First-principles data

Al4NAs2Bi (I-4) by r2SCAN meta-GGA (remark: doubtful: the gap is so narrow that the bands may be crossed or inverted) → calculated bandgap 0.10 eV
Ag2NaLiZn2Se4 (C222) by evGW0@PBEsol → calculated bandgap 2.12 eV
Ba4P2ClBr (P2/m) by DD-r2SCANH → calculated bandgap 2.48 eV
Sn2PtS6 (P-31m) by DFT (PBEsol) → calculated bandgap 1.42 eV
ZrTaNb4N6 (P-6m2) by HSE06 hybrid DFT → calculated bandgap 0.00 eV
Ag4Pb2S2Te3Se (P1) by DFT (PBEsol) → calculated bandgap 0.00 eV
CdCN2 (R-3m), +1.5% shear strain between [0001] and [11-20] by HSE06 hybrid DFT → calculated bandgap 3.60 eV
Hf4Pd (I4/mmm), keeping the Ti4Pd lattice by optB86b-vdW → calculated bandgap 0.00 eV
SrCa2LaRu (P4/mmm) by HISS → calculated bandgap 0.00 eV
WPtRh (P4/nmm) by DFT-LDA → calculated bandgap 0.00 eV
Ti2Pt (I4/mmm) by HSE06 hybrid DFT → calculated bandgap 0.00 eV
Nb2Ga3Pd3 (C222) by OFR2 → calculated bandgap 0.00 eV
BaTiWO6 (P312) by DD-RSH-CAM → calculated bandgap 5.99 eV
CuF3 (C2/m), (001) plane strained biaxially by -2.4%, remaining dimensions unchanged by r2SCAN+rVV10 → calculated bandgap 1.71 eV
NaLiAu2Pb2Te4 (P2) by HSE06 hybrid DFT → calculated bandgap 1.31 eV
Cs2MgSiTe4 (I-42m) by HSE06 hybrid DFT → calculated bandgap 2.35 eV
Mg3ZnO4 (Pmmm), -1.2% biaxial strain in the (001) plane by r2SCANh → calculated bandgap 4.80 eV
MgMnP (P4/nmm) by HSE06 hybrid DFT → calculated bandgap 0.00 eV
Sr2Ir (Fm-3m) by DFT (PBEsol) → calculated bandgap 0.00 eV
BaPbHfZrO6 (Cm) by r2SCAN meta-GGA → calculated bandgap 4.08 eV
Tl3Cd2Cl7 (I4/mmm) by HSE06 hybrid DFT → calculated bandgap 3.72 eV
InGaS2Se (Cmc21) by evGW@r2SCAN → calculated bandgap 2.83 eV
HfZr5In3N3 (Cm) by HSEsol → calculated bandgap 0.00 eV
Ta6As5P (P-62m) by MS0 → calculated bandgap 0.00 eV